Simulation summary

Q: What does rev-vdW-DF2 give for trigonal BeS [P-3m1]?
A: The effective mass of electrons is 0.53 m_0.